DFT results

crystal & case & theory & remark & result \\
\hline
amorphous InZnO_x (In/Zn = 1/3) & O atom (bonded to 4 Zn at 1.89 to 2.21 Å), defect-free, quenched sample 6 & r²SCAN & such values missed their lab check; a learned potential made the glass & ¹⁷O quadrupolar coupling constant C_Q 3.10 MHz; η (EFG) 0.54 \\
amorphous InGaO_x (In/Ga = 1/5) & O atom (bonded to 1 In and 2 Ga; 3.76 Å from the defect) at interstitial H (charge +1; as a hydroxyl; nearest metals Ga at 2.4 Å, Ga at 2.5 Å, In at 2.5 Å, Ga at 2.7 Å and Ga at 3.3 Å) & r²SCAN & such values missed their lab check; a learned potential made the glass & ¹⁷O quadrupolar coupling constant C_Q 5.36 MHz; η (EFG) 0.87 \\
amorphous In-Zn oxide (In:Zn = 2:1) & O atom (bonded to 2 In and 2 Zn; 2.92 Å from the defect) at an O vacancy (charge 0; the missing O was bonded to 1 In and 2 Zn; nearest metals Zn at 1.7 Å, In at 1.8 Å, Zn at 2.4 Å, In at 3.5 Å and In at 3.5 Å) & LAK on r2SCAN geometries & such values missed their lab check; a learned potential made the glass; includes a lasting rearrangement of the glass & ¹⁷O quadrupolar coupling constant C_Q 3.11 MHz \\
amorphous InGaZnO_x (In/Ga/Zn molar ratio 1/4/1) & O atom (bonded to 3 Ga at 1.84 to 1.96 Å), defect-free, quenched sample 5 & r²SCAN & such values missed their lab check; a learned potential made the glass & ¹⁷O quadrupolar coupling constant C_Q 4.79 MHz; η (EFG) 0.74 \\
amorphous In-Ga oxide (In:Ga = 1:2) & O atom (bonded to 1 In and 2 Ga at 1.84 to 2.22 Å), defect-free, quenched sample 6 & r²SCAN & such values missed their lab check; a learned potential made the glass & ¹⁷O quadrupolar coupling constant C_Q 4.66 MHz; η (EFG) 0.74 \\
amorphous InGaO_x (In/Ga = 2/1) & O atom (bonded to 3 In; 3.23 Å from the defect) at an O vacancy with one H 2.6 Å away (charge -1; as H on metal; the missing O was bonded to 3 In and 1 Ga; the metals nearest to the vacant site are In at 1.7 Å, Ga at 2.2 Å, In at 2.2 Å, Ga at 2.5 Å and Ga at 3.5 Å) & LAK on r2SCAN geometries & such values missed their lab check; a learned potential made the glass; metals trap two of the electrons, and in HSE06 such forms are almost never as stable as charge +1 & ¹⁷O quadrupolar coupling constant C_Q 4.60 MHz \\
amorphous In-Ga-Zn oxide (In:Ga:Zn = 5:1:6) & O atom (bonded to 3 In at 2.11 to 2.20 Å), defect-free, quenched sample 6 & HSE06 on r2SCAN geometries & such values missed their lab check; a learned potential made the glass & ¹⁷O quadrupolar coupling constant C_Q 4.00 MHz \\
amorphous InGaZnO_x (In/Ga/Zn molar ratio 1/3/2) & O atom (bonded to 2 Ga and 1 Zn; 3.71 Å from the defect) at an O vacancy (charge +2; the missing O was bonded to 3 Ga and 1 Zn; nearest metals Ga at 2.1 Å, Ga at 2.3 Å, Ga at 2.3 Å, Zn at 2.4 Å and Ga at 3.0 Å) & r²SCAN & such values missed their lab check; a learned potential made the glass & ¹⁷O quadrupolar coupling constant C_Q 5.76 MHz; η (EFG) 0.54 \\
amorphous InZnO_x (In/Zn = 1/2) & O atom (bonded to 4 In; 2.62 Å from the defect) at an O vacancy (charge +2; the missing O was bonded to 2 In and 2 Zn; nearest metals In at 2.4 Å, In at 2.4 Å, Zn at 2.5 Å, Zn at 2.5 Å and Zn at 2.8 Å) & HSE06 on r2SCAN geometries & such values missed their lab check; a learned potential made the glass; includes a lasting rearrangement of the glass & ¹⁷O quadrupolar coupling constant C_Q 2.37 MHz \\
amorphous GaZnO_x (Ga/Zn = 1/1) & O atom (bonded to 1 Ga and 2 Zn; 3.33 Å from the defect) at an O vacancy holding one H (charge +1; as H on metal; the missing O was bonded to 1 Ga and 3 Zn; nearest metals Zn at 1.9 Å, Zn at 1.9 Å, Ga at 2.0 Å, Zn at 2.4 Å and Zn at 3.7 Å) & HSE06 on r2SCAN geometries & such values missed their lab check; a learned potential made the glass & ¹⁷O quadrupolar coupling constant C_Q 5.51 MHz \\
amorphous GaZnO_x (Ga/Zn = 5/1) & O atom (bonded to 2 Ga and 1 Zn; 3.46 Å from the defect) at an O vacancy (charge 0; the missing O was bonded to 3 Ga; nearest metals Ga at 1.5 Å, Ga at 1.8 Å, Ga at 2.4 Å, Zn at 3.2 Å and Ga at 3.5 Å) & LAK on r2SCAN geometries & such values missed their lab check; a learned potential made the glass & ¹⁷O quadrupolar coupling constant C_Q 5.42 MHz \\
amorphous InGaZnO_x (In/Ga/Zn molar ratio 1/2/1) & O atom (bonded to 2 In, 1 Ga and 1 Zn; 2.64 Å from the defect) at an O vacancy (charge +2; the missing O was bonded to 2 In and 1 Ga; nearest metals Ga at 2.4 Å, In at 2.4 Å, In at 2.4 Å, Zn at 3.0 Å and In at 3.6 Å) & r²SCAN & such values missed their lab check; a learned potential made the glass & ¹⁷O quadrupolar coupling constant C_Q -4.12 MHz; η (EFG) 0.44 \\
amorphous InGaO_x (In/Ga = 3/1) & O atom (bonded to 4 In; 2.60 Å from the defect) at interstitial H (charge -1; as H on metal; nearest metals In at 1.9 Å, In at 1.9 Å, In at 2.4 Å, In at 3.1 Å and In at 3.2 Å) & LAK on r2SCAN geometries & such values missed their lab check; a learned potential made the glass; usually not the lowest form at this charge & ¹⁷O quadrupolar coupling constant C_Q -2.39 MHz \\
amorphous InGaZnO_x (In/Ga/Zn molar ratio 3/2/1) & O atom (bonded to 1 In, 1 Ga and 1 Zn at 1.81 to 2.13 Å), defect-free, quenched sample 7 & r²SCAN & such values missed their lab check; a learned potential made the glass & ¹⁷O quadrupolar coupling constant C_Q 4.87 MHz; η (EFG) 0.85 \\
amorphous In-Ga-Zn oxide (In:Ga:Zn = 10:1:1) & O atom (bonded to 3 In and 1 Ga at 1.86 to 2.61 Å), defect-free, quenched sample 5 & r²SCAN & such values missed their lab check; a learned potential made the glass & ¹⁷O quadrupolar coupling constant C_Q 2.57 MHz; η (EFG) 0.59 \\
amorphous In-Ga oxide (In:Ga = 1:1) & O atom (bonded to 4 In at 2.07 to 2.25 Å), defect-free, quenched sample 8 & r²SCAN & such values missed their lab check; a learned potential made the glass; the sign means little, as η is near 1 & ¹⁷O quadrupolar coupling constant C_Q 2.61 MHz; η (EFG) 0.99 \\
amorphous InGaZnO_x (In/Ga/Zn molar ratio 2/1/3) & O atom (bonded to 1 In, 1 Ga and 2 Zn; 2.60 Å from the defect) at interstitial H (charge +1; as a hydroxyl; nearest metals Ga at 2.4 Å, Zn at 2.6 Å, Zn at 2.7 Å, In at 2.7 Å and Ga at 3.0 Å) & HSE06 on r2SCAN geometries & such values missed their lab check; a learned potential made the glass; the sign means little, as η is near 1 & ¹⁷O quadrupolar coupling constant C_Q -1.96 MHz \\
amorphous InGaZnO_x (In/Ga/Zn molar ratio 1/3/6) & O atom (bonded to 2 Ga and 1 Zn; 3.45 Å from the defect) at an O vacancy (charge 0; the missing O was bonded to 4 Zn; nearest metals Zn at 1.6 Å, Zn at 1.8 Å, Zn at 1.8 Å, Zn at 2.9 Å and Zn at 3.1 Å) & HSE06 on r2SCAN geometries & such values missed their lab check; a learned potential made the glass & ¹⁷O quadrupolar coupling constant C_Q 5.64 MHz \\
amorphous InGaZnO_x (In/Ga/Zn molar ratio 2/3/1) & O atom (bonded to 2 In and 2 Ga; to 1 In and 2 Ga without the defect; 2.54 Å from the defect) at interstitial H (charge -1; as H on metal; nearest metals Ga at 1.5 Å, Ga at 2.5 Å, Ga at 2.7 Å, In at 2.9 Å and In at 3.2 Å) & LAK on r2SCAN geometries & such values missed their lab check; a learned potential made the glass; usually not the lowest form at this charge & ¹⁷O quadrupolar coupling constant C_Q 3.44 MHz \\
amorphous InZnO_x (In/Zn = 5/1) & O atom (bonded to 4 In at 2.14 to 2.22 Å) (the higher in coupling of 2 such), defect-free, quenched sample 3 & HSE06 on r2SCAN geometries & such values missed their lab check; a learned potential made the glass & ¹⁷O quadrupolar coupling constant C_Q 1.97 MHz \\
amorphous Ga2O3 & O atom (bonded to 3 Ga; 3.60 Å from the defect) at interstitial H (charge -1; as a hydroxyl; nearest metals Ga at 2.3 Å, Ga at 2.5 Å, Ga at 2.7 Å, Ga at 2.8 Å and Ga at 3.0 Å) & r²SCAN & such values missed their lab check; a learned potential made the glass; metals trap two of the electrons; includes a lasting rearrangement of the glass & ¹⁷O quadrupolar coupling constant C_Q 5.18 MHz; η (EFG) 0.36 \\
amorphous GaZnO_x (Ga/Zn = 1/5) & O atom (bonded to 4 Zn; 3.06 Å from the defect) at an O vacancy (charge +2; the missing O was bonded to 2 Ga and 1 Zn; nearest metals Zn at 2.3 Å, Ga at 2.9 Å, Ga at 2.9 Å, Zn at 3.0 Å and Zn at 3.2 Å) & HSE06 on r2SCAN geometries & such values missed their lab check; a learned potential made the glass; includes a lasting rearrangement of the glass & ¹⁷O quadrupolar coupling constant C_Q 2.49 MHz \\
amorphous GaZnO_x (Ga/Zn = 2/1) & O atom (bonded to 2 Ga and 1 Zn; 3.49 Å from the defect) at interstitial H (charge -1; as H on metal; nearest metals Ga at 1.6 Å, Ga at 2.5 Å, Zn at 2.6 Å, Ga at 2.9 Å and Ga at 3.1 Å) & LAK on r2SCAN geometries & such values missed their lab check; a learned potential made the glass; usually not the lowest form at this charge & ¹⁷O quadrupolar coupling constant C_Q 5.14 MHz \\
amorphous GaZnO_x (Ga/Zn = 1/2) & O atom (bonded to 2 Ga and 2 Zn; 3.69 Å from the defect) at interstitial H (charge +1; as a hydroxyl; nearest metals Zn at 2.3 Å, Zn at 2.5 Å, Ga at 2.6 Å, Zn at 2.8 Å and Zn at 2.9 Å) & LAK on r2SCAN geometries & such values missed their lab check; a learned potential made the glass & ¹⁷O quadrupolar coupling constant C_Q 1.41 MHz \\
a-InGaZnO$_4$ at a low density of 4.75 g/cm³ & O atom (bonded to 2 In and 1 Zn; 3.82 Å from the defect) at interstitial H (charge -1; as a hydroxyl; nearest metals In at 2.5 Å, Zn at 2.7 Å, Zn at 2.7 Å, In at 3.6 Å and Ga at 3.6 Å) & r²SCAN & such values missed their lab check; a learned potential made the glass; metals trap two of the electrons, and in HSE06 such forms are almost never as stable as charge +1 & ¹⁷O quadrupolar coupling constant C_Q 4.31 MHz; η (EFG) 0.20 \\
amorphous In-Zn oxide (In:Zn = 1:5) & O atom (bonded to 2 In and 2 Zn at 2.00 to 2.19 Å), defect-free, quenched sample 6 & r²SCAN & such values missed their lab check; a learned potential made the glass & ¹⁷O quadrupolar coupling constant C_Q -2.54 MHz; η (EFG) 0.43 \\
amorphous In2O3 & O atom (bonded to 3 In at 2.04 to 2.17 Å) (the higher in coupling of 2 such), defect-free, quenched sample 7 & HSE06 on r2SCAN geometries & such values missed their lab check; a learned potential made the glass & ¹⁷O quadrupolar coupling constant C_Q 5.86 MHz \\